Calculated properties

At the DFT (PBEsol) level, the neutral V_Ta defect in zirconium tantalum boride ZrTaB4 [P6/mmm] (relative to the pure elements, supercell of 24 atoms) shows a formation energy of 2.88 eV. At the PBE+D3(BJ) level, a (11-20)-oriented surface of barium strontium zinc arsenide BaSrZnAs2 [P3m1] (8.7 Å thick layer) shows an ionization energy of 3.68 eV. According to DFT (PBEsol), the neutral O_i defect in ferroelectric lithium niobate (relative to the pure elements, supercell of 40 atoms) (remark: doubtful: it includes the strain energy of another functional's geometry) has a formation energy of 1.35 eV. At the DFT (PBEsol) level, a neutral Mg vacancy (site 1 of 2) in Mg2GeSiN4 [P21] (32-atom cell) shows a mean outward shift of the defect site's first shell of neighbours of 0.175 Å and a largest shift of a host atom of 0.265 Å. At the r2SCAN+rVV10 level, a free-standing 2D crystal of H2NiO2 [P-3m1] (4-layer slab) shows a height between the outermost atoms of 17.35 Å and a mean spacing of the layers of 4.467 Å. According to DFT (PBE), the N_C defect in SiC (silicon carbide) [Imm2] (doped with 25% nitrogen and biaxially strained by +2.25% in the (110) plane) has a lattice constant a of 3.025 Å, a lattice constant b of 3.166 Å, a lattice constant c of 4.478 Å, a mean distance from the doped site to its 4 nearest neighbours of 1.936 Å and a change in volume per atom of -1.734 %. According to DFT (r2SCAN), TiPdPt2Si3Ge [Pm] (remark: doubtful: it includes the strain energy of another functional's geometry) has a formation energy of -0.53 eV/atom. According to PW91, the (111) vacancy-ordered double perovskite rubidium hexabromostannate surface (12.3 Å thick layer) has an electron affinity of 4.80 eV.